Computed values

PBEsol run on Ag2Sr2SeTeF2 (P4mm, no. 99) finished: lowest optical phonon at the zone centre (negative if imaginary) = 52.37 cm⁻¹
HISS run on AgVTi2 (P42/mmc, no. 131) (remark: without LO-TO splitting) finished: highest zone-center phonon = 343 cm-1
AM05 run on TlNa2PO4 (I-42m, no. 121) (remark: doubtful) finished: hole mass (harmonic mean over directions) = 0.907 m_e
r2SCAN run on Al2Ga2InN5 (Imm2, no. 44) (remark: doubtful) finished: hole mass (harmonic mean over directions) = 0.589 m_e